DFT results

## barium phosphide (Ba2P) (space group R-3m), (10-11) surface, film thickness 15.6 Å
PBEsol results
electron work function: 2.0 eV

## Ba2SnPbS4 (space group P21)
PBEsol results
calculated E_gap: 1.4 eV